r2SCAN+U+rVV10 run on Ag2CuV2F14 (P2_1) finished: magnetization M = 0.0 μB per atom
r2SCAN+U run on Rb2Na4O3 (P-3m1) finished: magnetization M = 0.0 μB per atom
r²SCAN run on RaYMn2O5 (P4/mmm) finished: magnetization M = 0.0 μB per atom
r2SCAN+rVV10 run on RbSnF3 (R3m) finished: magnetization M = 0.0 μB per atom